DFT results

## GdFe2GeC in Cmcm
r2SCAN meta-GGA results
formation enthalpy: -0.34 eV atom⁻¹

## Cu3NbTe2S2 in Cmm2
HSE06+D3 results
formation enthalpy: -0.46 eV atom⁻¹

## lanthanum manganese zinc germanide (La2Mn3ZnGe4) in P-4m2
r2SCAN meta-GGA results
formation enthalpy: -0.63 eV atom⁻¹

## Ti4O5 in I4/m
r2SCAN meta-GGA results
formation enthalpy: -2.95 eV atom⁻¹

## titanium molybdenum nitride (TiMoN2) in P-6m2
HSE06 hybrid DFT results
formation enthalpy: -0.96 eV atom⁻¹

## In31GeN32 in Pm-3m
r2SCAN meta-GGA results
formation enthalpy: 0.09 eV atom⁻¹

## Ba-Pt-Au compound Ba6Pt3Au in P21/m
r2SCAN meta-GGA results
formation enthalpy: -0.76 eV atom⁻¹

## GeBrF in Pnma
r²SCAN+rVV10 results
formation enthalpy: -1.36 eV atom⁻¹

## dehydroxylated pyrophyllite (Al2Si4O11) in P-1
r²SCAN+rVV10 results
formation enthalpy: -3.10 eV atom⁻¹

## Mo2OsB2 in Pnnm
r2SCAN meta-GGA results
formation enthalpy: -0.37 eV atom⁻¹

## SrCa(CO3)2 in Pmc21
r2SCAN meta-GGA results
formation enthalpy: -2.45 eV atom⁻¹

## alpha-SrGeO3
r2SCAN meta-GGA results
formation enthalpy: -2.52 eV atom⁻¹

## Ti40Si32B in P2, treated as non-magnetic
r2SCAN meta-GGA results
formation enthalpy: -0.79 eV atom⁻¹

## Ca24Co5TiO36 in P-3
r²SCAN+U results
formation enthalpy: -2.78 eV atom⁻¹

## D03 Ta3W in Fm-3m
DFT (PBEsol) results
formation enthalpy: -0.04 eV atom⁻¹

## In2O(PO4) in P-1
r²SCAN+rVV10 results
formation enthalpy: -2.15 eV atom⁻¹